Task: estimate the HISS result for a Si dangling bond (backed by three O) with Sb in place of the Si near the interface of SiO2 on Si0.75Ge0.25(001) strained to Si (at a depth of 3.6 Å in amorphous SiO$_{2}$ from interface 2) (remark: one site in one model; shallow levels aren't counted).
Answer: sole stable charge state within the Si$_{0.75}$Ge$_{0.25}$ band gap 0.00 e